First-principles data

Calculations on glassy La33.9Y9O42.9N14.3 with r2SCAN+rVV10 (remark: a learned potential made the glass) yield a mass per unit volume of 5.840 g/cc, a Young's modulus of 70.2 GPa, a cation coordination number (mean) of 5.58, a mean bond length of 2.421 Å and a formation energy of -3.03 eV/atom.
Calculations on glassy (Ti0.78Hf0.22)O2 with r2SCAN+rVV10 (remark: a learned potential made the glass) yield a mass per unit volume of 5.293 g/cc, a Young's modulus of 130 GPa, a cation coordination number (mean) of 5.88, a mean bond length of 1.985 Å and a formation energy of -3.40 eV/atom.